DFT results

monoclinic MgGe(PO4)2 in No. 12 by DFT (r2SCAN) -> single-crystal elastic constant C11 196 GPa, single-crystal elastic constant C12 92.2 GPa, single-crystal elastic constant C13 36.5 GPa, single-crystal elastic constant C22 360 GPa, single-crystal elastic constant C23 52.0 GPa, single-crystal elastic constant C33 134 GPa
Hf4TaRu5 in P4/mmm by DFT (r2SCAN) -> single-crystal elastic constant C11 371 GPa, single-crystal elastic constant C12 151 GPa, single-crystal elastic constant C13 135 GPa, single-crystal elastic constant C33 389 GPa, single-crystal elastic constant C44 87.5 GPa, single-crystal elastic constant C66 87.7 GPa